Bi3SbSe6 (P21/m, No. 11), Se vacancy (V(Se)), 2e site (0.03, 0.25, 0.89); HSE06 hybrid DFT (remark: further charges may be stable); (2+/0) CTL above the VBM: 0.92 eV; (2+/0) CTL below the CBM: 0.23 eV
delafossite copper(I) chromite, (01-15)-oriented surface, terminated by a half layer of Cu over CrO2; r2SCAN+U; surface energy per unit area: 1.56 J m-2
δ-TaN (Fm-3m), (331) surface, ending in half a plane of Ta over N; r2SCAN meta-GGA; change in distance of the outermost Ta atoms from the slab midplane on relaxation: -0.33 Å
Mg2Ni3Si (R-3m, No. 166), (0001)-oriented surface, terminated by a half layer of Si over Mg; r2SCAN meta-GGA; tensile surface stress τ averaged over in-plane directions: 2.2 N/m
Li7NbO6 (R3), F on O's site, site 9b at 0.05 0.68 0.1, in the growth that favours it most; r2SCAN with HSE06 band edges (remark: The perfect crystal gains by a distortion that a defect or a carrier set off in another calculation, so it is probably unstable at 0 K, and these numbers are for the undistorted form); formation energy for EF in the middle of the band gap: -0.35 eV
Cu2SiTe3 (Imm2, No. 44), (101)-oriented surface, terminated by 2 Cu over Si and, on the other side, terminated by 3 Te over Si; r2SCAN+rVV10; γ_avg: 0.51 J m-2; mean direction-averaged surface stress (tensile positive): 0.2 N/m
Cu2ZnSnSeS3 (P1, No. 1), Sn vacancy (V(Sn)); r2SCAN with HSE06 band edges (remark: further charges may be stable); 300 K emission peak width (FWHM) for capture of a VBM hole by the 0 charge state: 0.23 eV
Cs2Ba3Cu2Sb2S10 (C2/m, No. 12), F-on-S substitution (F(S)), Wyckoff position 8j (0.17, 0.26, 0.23); r2SCAN+rVV10 with HSE06 band edges; (+/-) CTL above the VBM: 0.86 eV; (+/-) CTL below the CBM: 1.55 eV; (-/2-) CTL above the VBM: 1.58 eV; (-/2-) CTL below the CBM: 0.83 eV; (2-/3-) CTL above the VBM: 1.73 eV; (2-/3-) CTL below the CBM: 0.68 eV
CaBrCl (calcium bromide chloride) (P21/m, No. 11); r2SCAN+rVV10; computed single-layer band gap: 5.77 eV; computed monolayer direct band gap: 5.79 eV
Cs3LiTi7O16 (P1, No. 1), Cs vacancy (V(Cs)), Wyckoff position 1a (0, 0, 0); HSE06 hybrid DFT (remark: further charges may be stable); (2+/-) CTL above the VBM: 1.14 eV; (2+/-) CTL below the CBM: 3.42 eV
Ag3Sn2Ge3P6 (I-43m, No. 217), H interstitial (H(i)); r2SCAN with HSE06 band edges; (+/-) CTL above the VBM: 0.30 eV; (+/-) CTL below the CBM: 0.20 eV
wurtzite-derived beryllium silicon nitride, Be self-interstitial (Be(i)); r2SCAN with HSE06 band edges (remark: further charges may be stable); no-phonon line energy for hole trapping by the defect in charge state +1: 4.03 eV; E_rel (h⁺ capture at q = +1): 1.30 eV; photoluminescence peak energy for radiative recombination of a valence-band hole with the defect in charge state +1: 2.73 eV; 300 K emission peak width (FWHM) for capture of a VBM hole by the +1 charge state: 0.85 eV
Ti3NbN4 (Pm-3m, No. 221), neutral N vacancy (V(N)), 3d site (0.5, 0, 0), under N-rich conditions; r2SCAN meta-GGA; formation energy E_f: 2.53 eV
Bi2MgS4 (C2/m, No. 12), (100)-oriented surface, terminated by Bi over S; r2SCAN meta-GGA; surface energy per unit area: 0.50 J m-2
Zr3Nb3Ni16Ge7 (Fm-3m), random alloy; r2SCAN meta-GGA; atomic volume: 13.0 Å³/atom
ordered In0.25Al0.75Sb (P-43m, No. 215), Sb-on-In antisite defect (Sb(In)); r2SCAN+rVV10 with HSE06 band edges (remark: further charges may be stable); no. of unpaired e⁻ (charge +2): 0.00; no. of unpaired e⁻ (charge +1): 1; no. of unpaired e⁻ (charge 0): 0.00
PtTe (R-3m), dilute Co solute; r2SCAN+rVV10 (remark: it replaces Pt; with a chemical potential of -0.08 eV for the replaced atom); enthalpy of dissolution of the solute from its elemental form: 1.14 eV
Sb4(P2Se6)3 (P21/c, No. 14), (100)-oriented surface, terminated by 2 Se over Se, from the bulk band edges; r2SCAN+rVV10; electron affinity (EA): 3.96 eV
Ag2GaBO4 (I-4, No. 82), Ag-on-Ga antisite defect (Ag(Ga)); HSE06 hybrid DFT (remark: further charges may be stable); (0/-) CTL above the VBM: 1.12 eV; (0/-) CTL below the CBM: 0.95 eV; (-/2-) CTL above the VBM: 1.95 eV; (-/2-) CTL below the CBM: 0.12 eV
Mn7Pd9 (I4/mmm, No. 139), isolated Rh solute atom; r2SCAN meta-GGA (remark: it replaces Pd); ΔH_soln (at solute saturation): 0.22 eV; ΔV on adding the solute: -1.2 Å³ per solute atom
ordered Hf0.75Zr0.25O2 (P-1, No. 2), Al-on-Zr substitution (Al(Zr)); r2SCAN with HSE06 band edges; zero-phonon line (ZPL) for electron capture at q = 0: 4.33 eV; relaxation energy for electron capture in charge state 0: 1.29 eV; mean phonon energy of the q → q − 1 electron-capture transition with q = 0: 52 meV; lower-bound Huang-Rhys factor for capture of an electron by the defect with charge 0: 24.9; classical CC-diagram barrier to nonradiative electron trapping by a defect of charge 0: 1.80 eV; luminescence peak if a centre of charge 0 captures an electron radiatively: 3.04 eV
wurtzite gallium mononitride (P63mc, No. 186), In-on-Ga substitution neighboring the Be interstitial (In(Ga)–Be(i)); HSE06 hybrid DFT; binding energy of the complex ((In(Ga)–Be(i))^•• from In(Ga)^× + Be(i)^••, positive if bound): 0.30 eV
MnSeO3 (manganese(II) selenite) (P21/c, No. 14), (011)-oriented surface, terminated by O over Mn and SeO2; r2SCAN+U; filled surface-state position with respect to the VB maximum: 0.26 eV; empty surface state depth below EC: 0.35 eV; tensile surface stress τ averaged over in-plane directions: 0.1 N/m
ZnGa2S4 (zinc gallium sulfide) (P-42m, No. 111), Ga vacancy (V(Ga)); r2SCAN with HSE06 band edges (remark: further charges may be stable); no. of unpaired e⁻ (charge +1): 0.00; no. of unpaired e⁻ (charge -1): 0.00; no. of unpaired e⁻ (charge -2): 1; no. of unpaired e⁻ (charge -3): 0.00